formula; case; method; result
third transition state in the aqueous cleavage of the Si-Si bond of Si(OH)2-Si on an edge of a ten-atom cage cut from silicon and capped with H, as on a (100) face (a cluster model of silicon) by F⁻; "3 further explicit waters, etchant at 1 mol/L, associative path; at this point: H transfer"; ωB97M-V/SMD//B3LYP-D4; "intrinsic atomic orbital (IAO) charge on the Si center 1.61 e; q_IAO(leaving Si) -0.19 e"
second intermediate in the aqueous cleavage of the Si-Ge bond of SiH2(GeH3)-GeH3 (a cluster model of SiGe) by water; "3 further explicit waters, in pure water, associative path; at this point: with the bond broken and a new group on the center"; ωB97M-V/SMD//B3LYP-D4; "intrinsic atomic orbital (IAO) charge on the Si center 0.87 e; q_IAO(leaving Ge) -0.35 e; Si–O Wiberg index for the newly created bond 0.72"